First-principles data

Within rSCAN, a neutral S vacancy (site 3 of 3) in K2Sn2S5 (space group C2/c) (36-atom cell, from the pure elements) (remark: doubtful: it includes the strain energy of another functional's geometry) is found to have a formation energy of 1.3 eV. Within DFT-PBEsol, CdBeSe2 (space group Pna21, #33) is found to have a lowest optical phonon at the zone centre (negative if imaginary) of 47.69 cm⁻¹. Within MACE-MPA-0 (machine-learned potential), Ag at the Cu position (site 1 of 3) in Cu4Ca3 (space group R-3, #148) (1 of 16 replaced) is found to have a substitution energy of -0.3 eV. Within DFT-PBEsol, Ga at the Si position in cesium fluorosilicate (space group Fm-3m, #225) (1 of 4 replaced) is found to have a substitution energy of 6.7 eV. Pt2CoFe (space group I4/mmm, #139) was studied in DFT (LDA), where its density of states within about 0.2 eV of the Fermi level equals 0.887 states/eV per atom, its mean Fermi velocity equals 3.393 10⁵ m/s, its spin polarisation near the Fermi level equals -43.68 % and its largest spin moment on one atom equals 2.821 μB. Within DFT-PBEsol, the (110) surface of CoNi2Sn4 (space group C2/m) (3.8 Å film) is found to have a surface energy of 1.3 J/m². The (10-10) surface of BaPd2Ga (space group P63/mmc) (3.8 Å film) was studied in DFT (r2SCAN), where its density of states within about 0.2 eV of the Fermi level equals 0.563 states/eV per atom. Al substituting for Pd in PdNb2S4Se2 (space group C2/m) (1 in 5) was studied in DFT (r2SCAN), where its density of states within about 0.4 eV of the Fermi level equals 0.154 states/eV per atom.